Calculated properties

formula & space group & case & functional & remark & result \\
\hline
Sr2Ca2SbBiO & I4mm, No. 107 & +2% uniaxial strain along [001], other dimensions held & BLYP & - & elastic strain energy 1.968 meV atom⁻¹; uniaxial stress (tension positive) 1.068 GPa \\
BiLa3Sc4O12 & P1, No. 1 & +2% biaxial strain in the (001) plane, other dimensions held & PBEsol & doubtful: two programs disagree under PBEsol & elastic strain energy 9.080 meV atom⁻¹ \\
W & Im-3m & +1% uniaxial strain along [111] & EAM (force field) & - & elastic strain energy 1.882 meV atom⁻¹; uniaxial stress (tension positive) 3.917 GPa \\
Ga2Li2ScCa & P-3m1, No. 164 & +4.5% biaxial strain in the (0001) plane & PET-OMat-S (machine-learned potential) & - & elastic strain energy 24.74 meV atom⁻¹; mean in-plane stress σ_∥ (positive = tensile) 3.859 GPa \\
beta-As2Te3 & R-3m & +1.6% biaxial strain in the (0001) plane & r2SCAN+D3(BJ) & - & elastic strain energy 3.993 meV atom⁻¹; mean in-plane stress σ_∥ (positive = tensile) 1.391 GPa \\
SnGe2Si5 & P-42m, No. 111 & +2% uniaxial strain along [001] & SG4 & - & elastic strain energy 2.474 meV atom⁻¹; uniaxial stress (tension positive) 1.911 GPa \\
ZrCa6Se8 & Fm-3m, No. 225 & +1.2% biaxial strain in the (111) plane & PBEsol & - & elastic strain energy 1.946 meV atom⁻¹; mean in-plane stress σ_∥ (positive = tensile) 0.973 GPa \\
W3MoS3Se5 & P3m1 & +2% biaxial strain in the (0001) plane & GFN1-xTB (tight binding) & doubtful: it relaxed to a cell whose proportions differ from the given one's by over 8% & elastic strain energy 8.850 meV atom⁻¹; mean in-plane stress σ_∥ (positive = tensile) 3.755 GPa \\
spinel ZnGa2O4 & Fd-3m & -1.5% uniaxial strain along [111], other dimensions held & GFN1-xTB (tight binding) & - & elastic strain energy 1.323 meV atom⁻¹; uniaxial stress (tension positive) -2.458 GPa \\
GeSi7 & P-4m2, No. 115 & +1.5% biaxial strain in the (001) plane & PET-OMat-S (machine-learned potential) & - & elastic strain energy 4.558 meV atom⁻¹; mean in-plane stress σ_∥ (positive = tensile) 2.296 GPa \\
PdBaGe3 & I4mm, No. 107 & -1% uniaxial strain along [110] & SevenNet-l3i5 (machine-learned potential) & - & elastic strain energy 0.291 meV atom⁻¹; uniaxial stress (tension positive) -0.421 GPa \\
AlIn3N2PAs & P1 & -1% uniaxial strain along [001] & r2SCAN+D3(BJ)-ATM & - & elastic strain energy 0.733 meV atom⁻¹; uniaxial stress (tension positive) -1.237 GPa \\
Zn3S2Te & I-4m2 & -0.5% uniaxial strain along [001] & PET-OMat-S (machine-learned potential) & - & elastic strain energy 0.083 meV atom⁻¹; uniaxial stress (tension positive) -0.224 GPa \\
zinc-blende CdTe & F-43m & +0.5% uniaxial strain along [111] & Stillinger-Weber (force field) & - & elastic strain energy 0.158 meV atom⁻¹; uniaxial stress (tension positive) 0.298 GPa \\
Ca4AsP11 & P1, No. 1 & +1% biaxial strain in the (100) plane & r2SCAN & - & elastic strain energy 1.001 meV atom⁻¹; mean in-plane stress σ_∥ (positive = tensile) 0.717 GPa \\
BiCuS2 & Pnma, No. 62 & -2.4% uniaxial strain along [001] & PET-OMat-S+D3(BJ) (machine-learned potential) & - & elastic strain energy 2.179 meV atom⁻¹; uniaxial stress (tension positive) -1.373 GPa \\
AgBiF4 & I41/amd & +0.8% biaxial strain in the (001) plane & PBEsol & - & elastic strain energy 0.683 meV atom⁻¹; mean in-plane stress σ_∥ (positive = tensile) 0.908 GPa \\
antiperovskite SnCa3O & - & -0.75% biaxial strain in the (111) plane & vdW-DF2 & - & elastic strain energy 1.160 meV atom⁻¹; mean in-plane stress σ_∥ (positive = tensile) -0.997 GPa \\
Al2Se5 & C2/m, No. 12 & -3% uniaxial strain along [010], other dimensions held & SCAN+rVV10 & - & elastic strain energy 7.526 meV atom⁻¹; uniaxial stress (tension positive) -3.235 GPa \\
Zn2CdS3 & I-4m2, No. 119 & +3% biaxial strain in the (001) plane, other dimensions held & Stillinger-Weber (force field) & - & elastic strain energy 20.55 meV atom⁻¹; mean in-plane stress σ_∥ (positive = tensile) 4.840 GPa \\
Te2Se & R3m, No. 160 & -2.4% biaxial strain in the (0001) plane & PET-OMAD-S+D3(BJ) (machine-learned potential) & - & elastic strain energy 5.508 meV atom⁻¹; mean in-plane stress σ_∥ (positive = tensile) -1.353 GPa \\
B1 NaF & - & +3% biaxial strain in the (111) plane, other dimensions held & PBEsol & - & elastic strain energy 6.486 meV atom⁻¹; mean in-plane stress σ_∥ (positive = tensile) 3.046 GPa \\
D023 InPd3 & - & +2% biaxial strain in the (100) plane & r2SCAN & - & elastic strain energy 6.646 meV atom⁻¹; mean in-plane stress σ_∥ (positive = tensile) 3.107 GPa \\
Ag3SO4F & P-43m, No. 215 & -3% uniaxial strain along [110] & PBEsol & - & elastic strain energy 0.496 meV atom⁻¹; uniaxial stress (tension positive) -0.447 GPa \\
Au2RbK2CsP2 & Pm, No. 6 & -1% biaxial strain in the (001) plane & r2SCAN+D3(BJ) & - & elastic strain energy 0.477 meV atom⁻¹; mean in-plane stress σ_∥ (positive = tensile) -0.263 GPa \\
KNaTiF6 & P312 & +1% biaxial strain in the (10-10) plane & PET-OMat-S (machine-learned potential) & - & elastic strain energy 0.369 meV atom⁻¹; mean in-plane stress σ_∥ (positive = tensile) 0.339 GPa \\
Mg2Hg2Se3Te & P-4m2, No. 115 & +1.6% biaxial strain in the (100) plane, other dimensions held & PBEsol & - & elastic strain energy 4.504 meV atom⁻¹; mean in-plane stress σ_∥ (positive = tensile) 1.542 GPa \\
AlAs & P42/mnm & -1.2% uniaxial strain along [110] & LDA & - & elastic strain energy 0.751 meV atom⁻¹; uniaxial stress (tension positive) -0.813 GPa \\
ZnGaInO4 & R3m, No. 160 & -1.5% uniaxial strain along [11-20] & PBEsol & - & elastic strain energy 1.328 meV atom⁻¹; uniaxial stress (tension positive) -2.422 GPa \\
In2Al5As4Bi3 & R3m, No. 160 & -0.8% uniaxial strain along [1-100] & MACE-MPA-0 (machine-learned potential) & - & elastic strain energy 0.253 meV atom⁻¹; uniaxial stress (tension positive) -0.353 GPa \\
BeZn4S3Te2 & R3m & +1% biaxial strain in the (10-10) plane & PET-OMat-S (machine-learned potential) & - & elastic strain energy 1.430 meV atom⁻¹; mean in-plane stress σ_∥ (positive = tensile) 1.020 GPa \\
Al2Mg2S3Te2 & P-3m1, No. 164 & -1.6% biaxial strain in the (0001) plane & optB86b-vdW & - & elastic strain energy 4.496 meV atom⁻¹; mean in-plane stress σ_∥ (positive = tensile) -1.883 GPa \\